Calculated properties

Task: estimate the DFT (r2SCAN) result for tetragonal RuFeBaAs2 (I-4m2) (remark: metallic, and in good metals electrons carry most of the heat).
Answer: bulk/shear modulus ratio 2.21, compressional wave velocity 4.14 km/s, vt 2.20 km/s, average speed of sound 2.46 km/s, θD 265 K and κL,min 0.62 W/mK

Task: estimate the DFT (r2SCAN) result for orthorhombic dicalcium silicide.
Answer: bulk/shear modulus ratio 1.62, compressional wave velocity 5.72 km/s, vt 3.33 km/s, average speed of sound 3.70 km/s, θD 364 K and κL,min 0.76 W/mK

Task: estimate the DFT (r2SCAN) result for cubic SnGaRh (F-43m) (remark: metallic, and in good metals electrons carry most of the heat).
Answer: bulk/shear modulus ratio 4.14, compressional wave velocity 4.27 km/s, vt 1.83 km/s, average speed of sound 2.07 km/s, θD 231 K and κL,min 0.62 W/mK

Task: estimate the DFT (r2SCAN) result for orthorhombic MnSc3C4 (Immm) (remark: metallic, and in good metals electrons carry most of the heat).
Answer: bulk/shear modulus ratio 1.26, compressional wave velocity 8.92 km/s, vt 5.54 km/s, average speed of sound 6.11 km/s, θD 808 K and κL,min 2.2 W/mK